Calculated properties

| Compound | Case | Theory | Remark | Result |
|---|---|---|---|---|
| monoclinic (P21/c) HfO2 with Ti on 12.5% of the cation sites | clamped to the polar phase's (001) plane at +2% biaxial strain, in its own lowest orientation, one quasi-random Hf28Ti4O64 cell | r²SCAN | not checked against measurements | mean static k value at fixed strain 20.2; clamped out-of-plane static permittivity, with the long and twofold axes both in the film plane 23.7; mean high-frequency relative permittivity 4.78; lowest principal clamped static permittivity ε^S 16.0; ε$_2$^S (static, ε$_1$^S ≤ ε$_2$^S ≤ ε$_3$^S, principal values) 20.8; maximum principal value of the clamped static dielectric tensor (constant strain) 23.9 |
| monoclinic (P21/c) ZrO$_2$ with Ce on 6.25% of cation sites, the dopants filling adjacent cation planes in turn, normal to the polar phase's b axis | Zr$_{30}$Ce$_2$O$_{64}$ supercell, zero stress | HSE06 | - | mean static k value at fixed strain 20.1; lowest principal clamped static permittivity ε^S 17.1; ε$_2$^S (static, ε$_1$^S ≤ ε$_2$^S ≤ ε$_3$^S, principal values) 20.7; maximum principal value of the clamped static dielectric tensor (constant strain) 22.4 |
| Pca2₁ ZrO$_2$ with 6.25% Ba on cation sites, compensated by vacancies on 3.12% of O sites | (001) film, equibiaxial strain 0%, one SQS realization, cell contents Zr$_{30}$Ba$_2$O$_{62}$ | r2SCAN+rVV10 | not checked against measurements | mean static k value at fixed strain 25.9; ε$_⊥$ (static, normal to the film plane, fixed strain) 29.1; mean high-frequency relative permittivity 4.98; static dielectric constant along the long a axis at fixed strain 22.7; strain-clamped static dielectric constant ε$_{bb}$ 25.7; ε$_{33}$^S (static, polar axis c) 29.1 |
| CaTiO$_3$ with the perovskite structure | (001) film at -3% biaxial strain, space group Pm, pseudocubic axes a ≤ b, single domain at 0 K and fixed strain | r2SCAN+rVV10 with PBEsol's Born charges and ε∞ | this method missed its lab check; the cell is polar, so this may be a frozen ferroelectric's response; r2SCAN+rVV10 overestimates undoped CaTiO3's permittivity | average total (electronic + ionic) dielectric constant 50.3; out-of-plane static κ 42.5; static dielectric constant along a 53.6; static permittivity ε$_b$ 54.7; c-axis static κ 42.5 |
| ZrO$_2$, polar orthorhombic Pca21 structure, O sublattice 6.25% vacant with no charge compensation | Zr$_{32}$O$_{60}$ supercell, zero stress | r²SCAN | not checked against measurements | mean static k value at fixed strain 25.8; mean high-frequency relative permittivity 6.00; static dielectric constant along the long a axis at fixed strain 22.6; strain-clamped static dielectric constant ε$_{bb}$ 27.2; ε$_{33}$^S (static, polar axis c) 27.4 |
| Ca-substituted m-phase HfO$_2$ (P21/c) with a Ca cation fraction of 3.12% and a compensating O-vacancy fraction of 1.56% | epitaxially strained to the (111) plane of the polar phase at +3% biaxial strain, in its own lowest-energy orientation, single Hf$_{31}$CaO$_{63}$ SQS | LDA | not checked against measurements | mean static k value at fixed strain 18.3; static permittivity normal to the film at fixed strain, with its long axis at about 55° to the film's normal, its twofold axis at about 55° to the film's normal and the normal within its obtuse angle 18.8; mean high-frequency relative permittivity 5.04; lowest principal clamped static permittivity ε^S 15.1; ε$_2$^S (static, ε$_1$^S ≤ ε$_2$^S ≤ ε$_3$^S, principal values) 19.4; maximum principal value of the clamped static dielectric tensor (constant strain) 20.5 |
| monoclinic (P21/c) Hf0.5Zr0.5O2 with Al on 12.5% of the cation sites and compensating vacancies on 3.12% of the O sites | clamped to the polar phase's (111) plane at -2% biaxial strain, in its own lowest orientation, one quasi-random Hf14Zr14Al4O62 cell | PBEsol | not checked against measurements; the monoclinic phase is strongly distorted | mean static k value at fixed strain 21.5; clamped out-of-plane static permittivity, long axis ≈55° and twofold axis ≈55° from the film normal, normal within its acute angle 19.4; mean high-frequency relative permittivity 4.89; lowest principal clamped static permittivity ε^S 16.2; ε$_2$^S (static, ε$_1$^S ≤ ε$_2$^S ≤ ε$_3$^S, principal values) 21.8; maximum principal value of the clamped static dielectric tensor (constant strain) 26.6 |
| monoclinic (P21/c) Hf0.5Zr0.5O2 with Sn on 6.25% of the cation sites | clamped to the polar phase's (001) plane at +2% biaxial strain, in its own lowest orientation, one quasi-random Hf15Zr15Sn2O64 cell | r2SCAN+rVV10 | not checked against measurements | mean static k value at fixed strain 18.4; clamped out-of-plane static permittivity, with the long and twofold axes both in the film plane 21.0; mean high-frequency relative permittivity 4.69; lowest principal clamped static permittivity ε^S 15.3; ε$_2$^S (static, ε$_1$^S ≤ ε$_2$^S ≤ ε$_3$^S, principal values) 18.8; maximum principal value of the clamped static dielectric tensor (constant strain) 21.2 |
| rutile TiO2 | (110) film at -0.5% biaxial strain, space group Cmmm, the ideal rutile cell's axes a ≤ b, single domain at 0 K and fixed strain | LDA | the same calculation in r2SCAN+rVV10 missed its lab check; undoped rutile TiO2 comes out much too soft | average total (electronic + ionic) dielectric constant 203; out-of-plane static κ 233; static dielectric constant along a 178; static permittivity ε$_b$ 178; c-axis static κ 253 |
| (001) TiO$_2$/ZrO$_2$ SL (anatase) | 1 and 1 cation planes in turn, stress-free, space group C2, the ideal anatase cell's axes a ≤ b, single domain at 0 K and fixed strain | PBEsol | the same calculation in r2SCAN+rVV10 missed its lab check; the cell is polar, so this may be a frozen ferroelectric's response | average total (electronic + ionic) dielectric constant 36.4; total (electronic + ionic) out-of-plane dielectric constant 27.0; static dielectric constant along a 41.0; static permittivity ε$_b$ 41.0; c-axis static κ 27.3 |
| Hf$_{0.5}$Zr$_{0.5}$O$_2$, polar orthorhombic phase (Pca21) | (001) film, equibiaxial strain +2%, one SQS realization, cell contents Hf$_{16}$Zr$_{16}$O$_{64}$ | r²SCAN | not checked against measurements | mean static k value at fixed strain 26.4; ε$_⊥$ (static, normal to the film plane, fixed strain) 26.9; mean high-frequency relative permittivity 4.86; static dielectric constant along the long a axis at fixed strain 21.5; strain-clamped static dielectric constant ε$_{bb}$ 30.6; ε$_{33}$^S (static, polar axis c) 26.9 |
| Ga-substituted m-phase ZrO$_2$ (P21/c) with a Ga cation fraction of 6.25% and a compensating O-vacancy fraction of 1.56% | epitaxially strained to the (001) plane of the polar phase at +2% biaxial strain, in its own lowest-energy orientation, single Zr$_{30}$Ga$_2$O$_{63}$ SQS | r²SCAN | not checked against measurements | mean static k value at fixed strain 19.8; clamped out-of-plane static permittivity, with the long and twofold axes both in the film plane 22.1; mean high-frequency relative permittivity 4.76; lowest principal clamped static permittivity ε^S 16.8; ε$_2$^S (static, ε$_1$^S ≤ ε$_2$^S ≤ ε$_3$^S, principal values) 20.1; maximum principal value of the clamped static dielectric tensor (constant strain) 22.4 |
| Cr-substituted m-phase HfO$_2$ (P21/c) with a Cr cation fraction of 6.25% and a compensating O-vacancy fraction of 1.56% | fully relaxed, single Hf$_{30}$Cr$_2$O$_{63}$ SQS | r2SCAN+rVV10 | - | mean static k value at fixed strain 17.1; lowest principal clamped static permittivity ε^S 14.4; ε$_2$^S (static, ε$_1$^S ≤ ε$_2$^S ≤ ε$_3$^S, principal values) 17.6; maximum principal value of the clamped static dielectric tensor (constant strain) 19.3 |
| cerium-doped tetragonal-phase HfO$_2$ (P42/nmc), doping level 6.25% of cation sites | epitaxially strained to the (111) plane of the polar phase at +1% biaxial strain, in its own lowest-energy orientation, single Hf$_{30}$Ce$_2$O$_{64}$ SQS | LDA | the same calculation in r2SCAN+rVV10 missed its lab check; the tetragonal cell is distorted, and is tetragonal only on average | mean static k value at fixed strain 47.7; out-of-plane static permittivity at fixed strain, fourfold axis about 55° from the film normal 53.0; lowest principal clamped static permittivity ε^S 19.8; ε$_2$^S (static, ε$_1$^S ≤ ε$_2$^S ≤ ε$_3$^S, principal values) 47.1; maximum principal value of the clamped static dielectric tensor (constant strain) 76.3 |
| SrTiO$_3$ with the perovskite structure | (110) film clamped to the lattice of SrNbO3, space group Cc, pseudocubic axes a ≤ b, single domain at 0 K and fixed strain | PBEsol | the same calculation in r2SCAN+rVV10 missed its lab check; the cell is polar, so this may be a frozen ferroelectric's response; omits the quantum motion that keeps real SrTiO3 non-polar | average total (electronic + ionic) dielectric constant 73.6; out-of-plane static κ 72.7; static dielectric constant along a 80.3; static permittivity ε$_b$ 80.3; c-axis static κ 60.4 |
| polar orthorhombic (Pca21) ZrO2 with Tm on 12.5% of the cation sites and compensating vacancies on 3.12% of the O sites | stress-free, one quasi-random Zr28Tm4O62 cell | r²SCAN | the polar phase is strongly distorted | mean static k value at fixed strain 32.7; static dielectric constant along the long a axis at fixed strain 29.2; strain-clamped static dielectric constant ε$_{bb}$ 28.6; ε$_{33}$^S (static, polar axis c) 40.3 |
| TiO$_2$ in the rutile structure | (110) film at 25% of the full misfit strain on IrO$_2$, space group P42/mnm, ideal rutile axes with a ≤ b, single domain, T = 0 K, constant strain | r2SCAN+rVV10 with PBEsol's Born charges and ε∞ | this method missed its lab check; functionals disagree on whether it's polar; its symmetry isn't settled; one mode may be slightly unstable; undoped rutile TiO2 comes out much too soft | average total (electronic + ionic) dielectric constant 4270; out-of-plane static κ 474; static dielectric constant along a 467; static permittivity ε$_b$ 467; c-axis static κ 11880 |
| perovskite (CaTiO$_3$)_8 containing 6 substitutional Sn at Ti positions | one special quasirandom structure, stress-free geometry, space group P21, pseudocubic a ≤ b ≤ c, mechanically clamped single domain at 0 K | LDA | the same calculation in r2SCAN+rVV10 missed its lab check; r2SCAN+rVV10 overestimates undoped CaTiO3's permittivity | average total (electronic + ionic) dielectric constant 24.1; static dielectric constant along a 33.0; static permittivity ε$_b$ 19.4; c-axis static κ 19.9 |
| (100)-oriented TiO$_2$/ZrO$_2$ superlattice in the rutile structure | 3 and 1 cation planes in turn, stress-free, space group P2, the ideal rutile cell's axes, single domain at 0 K and fixed strain | LDA | the same calculation in r2SCAN+rVV10 missed its lab check; the cell is polar, so this may be a frozen ferroelectric's response; undoped rutile TiO2 comes out much too soft | average total (electronic + ionic) dielectric constant 103; total (electronic + ionic) out-of-plane dielectric constant 77.2; static dielectric constant along a 77.2; static permittivity ε$_b$ 88.5; c-axis static κ 143 |
| monoclinic Hf$_{0.5}$Zr$_{0.5}$O$_2$ of space group P21/c doped with Ta at a 3.12% cation-site fraction and N at a 1.56% anion-site fraction | fully relaxed, single Zr$_{16}$Hf$_{15}$TaO$_{63}$N SQS | PBEsol | - | mean static k value at fixed strain 19.6; lowest principal clamped static permittivity ε^S 16.3; ε$_2$^S (static, ε$_1$^S ≤ ε$_2$^S ≤ ε$_3$^S, principal values) 20.2; maximum principal value of the clamped static dielectric tensor (constant strain) 22.4 |
| N-doped tetragonal (P42/nmc) Hf$_{0.5}$Zr$_{0.5}$O$_2$ with N on 3.12% of anion sites and charge-compensating O vacancies on 1.56% of O sites | epitaxially strained to the (001) plane of the polar phase at 0% biaxial strain, in its own lowest-energy orientation, single Hf$_{16}$Zr$_{16}$O$_{61}$N$_2$ SQS | r²SCAN | the same calculation in r2SCAN+rVV10 missed its lab check; the tetragonal cell is distorted, and is tetragonal only on average; linear only in small fields | mean static k value at fixed strain 70.8; static κ normal to the film at fixed strain, in-plane fourfold axis 149.1; lowest principal clamped static permittivity ε^S 19.6; ε$_2$^S (static, ε$_1$^S ≤ ε$_2$^S ≤ ε$_3$^S, principal values) 43.4; maximum principal value of the clamped static dielectric tensor (constant strain) 149.4 |
| titanium-doped tetragonal-phase Hf$_{0.5}$Zr$_{0.5}$O$_2$ (P42/nmc), doping level 3.12% of cation sites | fully relaxed, single Zr$_{16}$Hf$_{15}$TiO$_{64}$ SQS | LDA | the same calculation in r2SCAN+rVV10 missed its lab check; functionals disagree widely | mean static k value at fixed strain 45.3; lowest principal clamped static permittivity ε^S 20.2; ε$_2$^S (static, ε$_1$^S ≤ ε$_2$^S ≤ ε$_3$^S, principal values) 56.7; maximum principal value of the clamped static dielectric tensor (constant strain) 59.0 |
| monoclinic (P21/c) HfO2 with Al on 6.25% of the cation sites and compensating vacancies on 1.56% of the O sites, with the dopants filling adjacent cation planes in turn, normal to the polar phase's c axis | stress-free, Hf30Al2O63 cell | r²SCAN | - | mean static k value at fixed strain 17.6; lowest principal clamped static permittivity ε^S 15.0; ε$_2$^S (static, ε$_1$^S ≤ ε$_2$^S ≤ ε$_3$^S, principal values) 18.0; maximum principal value of the clamped static dielectric tensor (constant strain) 19.7 |
| rutile-phase TiO$_2$ containing 2 Sc and 1 W in place of Ti atoms per 8 formula units | lowest-energy configuration found, relaxed at zero stress, space group Imm2, ideal rutile axes a ≤ b, single domain, clamped, 0 K | PBEsol | the same calculation in r2SCAN+rVV10 missed its lab check; the cell is polar, so this may be a frozen ferroelectric's response; undoped rutile TiO2 comes out much too soft | average total (electronic + ionic) dielectric constant 86.0; static dielectric constant along a 64.5; static permittivity ε$_b$ 64.5; c-axis static κ 129 |
| monoclinic P21/c ZrO$_2$ with 12.5% of the cation sites substituted by Mo and 6.25% left vacant for charge compensation | fully relaxed, single Zr$_{26}$Mo$_4$O$_{64}$ SQS | r2SCAN+rVV10 | - | mean static k value at fixed strain 21.3; lowest principal clamped static permittivity ε^S 17.3; ε$_2$^S (static, ε$_1$^S ≤ ε$_2$^S ≤ ε$_3$^S, principal values) 23.0; maximum principal value of the clamped static dielectric tensor (constant strain) 23.7 |
| monoclinic Hf$_{0.5}$Zr$_{0.5}$O$_2$ of space group P21/c doped with La at a 3.12% cation-site fraction and F at a 1.56% anion-site fraction | fully relaxed, single Zr$_{16}$Hf$_{15}$LaO$_{63}$F SQS | HSE06 | - | mean static k value at fixed strain 18.5; lowest principal clamped static permittivity ε^S 15.5; ε$_2$^S (static, ε$_1$^S ≤ ε$_2$^S ≤ ε$_3$^S, principal values) 19.2; maximum principal value of the clamped static dielectric tensor (constant strain) 20.7 |
| Yb-substituted m-phase HfO$_2$ (P21/c) with an Yb cation fraction of 18.8% and a compensating O-vacancy fraction of 4.69% | fully relaxed, single Hf$_{26}$Yb$_6$O$_{61}$ SQS | r²SCAN | - | mean static k value at fixed strain 16.7; lowest principal clamped static permittivity ε^S 14.8; ε$_2$^S (static, ε$_1$^S ≤ ε$_2$^S ≤ ε$_3$^S, principal values) 17.2; maximum principal value of the clamped static dielectric tensor (constant strain) 18.1 |
| polar orthorhombic (Pca21) HfO$_2$ with Al on 12.5% of the cation sites and compensating vacancies on 3.12% of the O sites, with the dopants filling adjacent cation planes in turn, normal to the polar phase's b axis | Hf$_{28}$Al$_4$O$_{62}$ supercell, zero stress | PBEsol | - | mean static k value at fixed strain 23.2; static dielectric constant along the long a axis at fixed strain 21.9; strain-clamped static dielectric constant ε$_{bb}$ 22.3; ε$_{33}$^S (static, polar axis c) 25.4 |
| RP-phase Sr$_3$Ti$_2$O$_7$ co-doped with 1 La at the Sr site and 1 Sc at the Ti site per 2 f.u. | lowest arrangement found, stress-free, space group P1, the ideal Ruddlesden-Popper cell's axes a ≤ b, single domain at 0 K and fixed strain | PBEsol | the same calculation in r2SCAN+rVV10 missed its lab check; the cell is polar, so this may be a frozen ferroelectric's response | average total (electronic + ionic) dielectric constant 59.8; static dielectric constant along a 98.1; static permittivity ε$_b$ 56.2; c-axis static κ 25.0 |
| perovskite (SrHfO$_3$)_8 containing 6 substitutional Ca at Sr positions | single-domain crystal at 0 K modeled by one zero-stress SQS, strain held fixed, space group P21/m, pseudocubic lattice constants a ≤ b ≤ c | PBEsol | the same calculation in r2SCAN+rVV10 missed its lab check | average total (electronic + ionic) dielectric constant 30.3; static dielectric constant along a 37.8; static permittivity ε$_b$ 28.4; c-axis static κ 24.8 |
| tetragonal P42/nmc Hf$_{0.5}$Zr$_{0.5}$O$_2$ with Pb substituting 3.12% of the cation sites and charge-compensating vacancies on 1.56% of the O sites | fully relaxed, single Zr$_{16}$Hf$_{15}$PbO$_{63}$ SQS | r²SCAN | the same calculation in r2SCAN+rVV10 missed its lab check; the tetragonal cell is distorted, and is tetragonal only on average; the cell is held, and may deform if free; linear only in small fields; functionals disagree widely | mean static k value at fixed strain 38.7; lowest principal clamped static permittivity ε^S 20.9; ε$_2$^S (static, ε$_1$^S ≤ ε$_2$^S ≤ ε$_3$^S, principal values) 47.1; maximum principal value of the clamped static dielectric tensor (constant strain) 48.0 |
| monoclinic ZrO$_2$ of space group P21/c doped with Sc at a 6.25% cation-site fraction and F at a 3.12% anion-site fraction | fully relaxed, single Zr$_{30}$Sc$_2$O$_{62}$F$_2$ SQS | HSE06 | - | mean static k value at fixed strain 18.8; lowest principal clamped static permittivity ε^S 16.1; ε$_2$^S (static, ε$_1$^S ≤ ε$_2$^S ≤ ε$_3$^S, principal values) 19.6; maximum principal value of the clamped static dielectric tensor (constant strain) 20.8 |